DFT results

formula, symmetry, system, theory, remark, result
VPt₇, I4/mmm, -, MEAM (force field), -, shear modulus (VRH average) 82.80 GPa; aggregate Young's modulus Y (VRH) 226.4 GPa; elastic stiffness coefficient c11 362.1 GPa; elastic stiffness coefficient c12 251.0 GPa; elastic stiffness coefficient c13 235.3 GPa; elastic stiffness coefficient c33 397.7 GPa
Ru₃Ir, P6₃/mmc, "(0001)-oriented surface, 8.6 Å film", vdW-DF3-opt1, -, average DOS within approximately ±0.2 eV of the Fermi level 1.159 states/eV per atom
Ba₂IrO₆, Fm-3m, "(111)-oriented surface, 14.0 Å film", r2SCAN, -, average DOS within approximately ±0.2 eV of the Fermi level 0.700 states/eV per atom
SrZn2Al5, Immm, "(010) surface, 14.6 Å film", r²SCAN+SOC, doubtful: it includes the strain energy of another functional's geometry, surface energy 0.91 J/m²
Ba₂SrB₂O₆, C2/m, "neutral interstitial Cu (Cuᵢ), 33-atom cell", r2SCAN, -, calculated maximum gap around the Fermi energy 3.490 eV; calculated energy gap between occupied and unoccupied states 0.000 eV
Pb₂OF₂, P4₂/nmc, -, PBEsol, -, formation energy from the elements -1.86 eV atom⁻¹
Pb₅Se₂Te₃, Fmmm, "substitutional Au on the Pb site (Au(Pb)) (next to 5 Se and 1 Te), 1 in 15", PBEsol, doubtful, substitutional energy 1.93 eV
Bi2O2Te, I4/mmm, "In substituting for Bi, 1 in 10", r²SCAN+rVV10, -, calculated maximum gap around the Fermi energy 0.295 eV; calculated energy gap between occupied and unoccupied states 0.295 eV
Sr₃PdGa₃, P-1, -, r²SCAN+SOC, -, average DOS within approximately ±0.4 eV of the Fermi level 0.670 states/eV per atom
ZrTiW₂Si₈, C222, "neutral W-site vacancy (V(W)), 24-atom cell", OFR2, -, average DOS within approximately ±0.4 eV of the Fermi level 0.313 states/eV per atom
V₆IrNi, Pm-3, "substitutional Co on the Ir site (Co(Ir)), 1 in 4", r2SCAN, -, a 4.682 Å; average bond length at the dopant site (12 nearest neighbors) 2.588 Å; relative change in volume per atom -1.168 %
Sc₂CuGa₂, C2/m, -, PBEsol, -, lowest Γ-point phonon frequency excluding acoustic modes (imaginary reported as negative) 84.28 cm-1
Mg₄GaSn₅, P4/mmm, "(110)-oriented surface, 7.1 Å film", HSE06, -, electron work function 4.04 eV
Sc3AgIn2, P-3m1, "(10-10) surface, 4.3 Å film", r2SCAN, -, average nearest-neighbour interatomic distance 2.876 Å; film thickness t from the outermost nuclear positions 2.962 Å; minimum interatomic distance 2.700 Å
Sc₃As₂Se, Immm, "(100)-oriented surface, 7.6 Å film", optB88-vdW, -, average DOS within approximately ±0.2 eV of the Fermi level 0.528 states/eV per atom
AgCuAlGaSe4, Pm, -, r2SCAN, -, mean Al–neighbor distance (4 nearest neighbors) 2.423 Å; mean Ga–neighbor distance (4 nearest neighbors) 2.446 Å
Sc₆Se₂S₃, C2/m, "substitutional Cl on the S site (Cl(S)) (site 2 of 2), 1 in 9", r²SCAN+SOC, -, substitutional energy 1.87 eV
Mg₂Sc₂Pd, I4/mmm, -, SevenNet-l3i5 (machine-learned potential), -, lowest Γ-point phonon frequency excluding acoustic modes (imaginary reported as negative) 80.42 cm-1
TiNb3Ga2, -, "(010) film, about 13 Å thick (on the ordered crystal's own axes), with Al for the outermost Ga", HSE06, -, calculated bandgap energy 0.00 eV
Cr₅Al, Cmmm, -, PBEsol, doubtful, "speed of sound (longitudinal, polycrystalline) 7.041 km/s; shear sound speed (polycrystalline) 4.162 km/s; elastic Debye temperature θD 601.4 K"
Hf₃AlN, Cmcm, "substitutional Ca on the Hf site (Ca(Hf)) (14-fold site), 16.7% Ca", mBEEF, -, average DOS within approximately ±0.4 eV of the Fermi level 0.513 states/eV per atom
PdSiGe2P2, P1, -, HISS, -, mean atomic volume 17.8 Å³/atom
Co5Pd2, C2/m, "(100) surface, 8.4 Å film", r2SCAN, -, magnetization M 1.49 μB/atom
NbSn₃S₇Se, P3m1, "substitutional Te on the Se site (Te(Se)), 1 in 4", r2SCAN, -, average DOS within approximately ±0.4 eV of the Fermi level 0.193 states/eV per atom
CdGePAs, Cc, "substitutional Ag on the Cd site (Ag(Cd)), 12.5% Ag", PBEsol, -, calculated energy gap between occupied and unoccupied states 0.000 eV
MgLaY, -, "(100)-cut slab, about 8 Å thick", PBEsol, -, a 3.742 Å; cell length b 12.83 Å; average nearest-neighbour interatomic distance 3.252 Å; height difference Δz between the highest and lowest atoms 5.622 Å
HfTaSn2S8, C2/m, "Bi substituting for Sn, 1 in 4", HISS+SOC, -, average DOS within approximately ±0.4 eV of the Fermi level 0.223 states/eV per atom
Mg₂NiGa₃, Cmcm, "(010)-oriented surface, 4.2 Å film", r2SCAN, -, surface energy 1.22 J/m²
BaCo2P2O8, R-3, "neutral O vacancy (4-fold site), 52-atom cell", PBEsol+DMFT, -, highest long-lived on-site d-electron moment in the paramagnetic (PM) phase 2.874 μB; highest instantaneous on-site magnetic moment of the d electrons 2.896 μB
Hf₅TiN₆, P2/m, "neutral Hf-site vacancy (V(Hf)) (site 3 of 3), 24-atom cell", PBEsol+DMFT, -, highest long-lived on-site d-electron moment in the paramagnetic (PM) phase 0.119 μB; highest instantaneous on-site magnetic moment of the d electrons 1.412 μB
RbTlCdSe₂, C2/m, "substitutional As on the Se site (As(Se)) (3-fold site), 1 in 12", HSE06, -, calculated maximum gap around the Fermi energy 0.974 eV; calculated energy gap between occupied and unoccupied states 0.889 eV; net μ_spin per cell 1 μB; largest on-site spin moment 0.375 μB
Sc₃FeSi₃, C2/m, -, HISS, -, average DOS within approximately ±0.4 eV of the Fermi level 0.387 states/eV per atom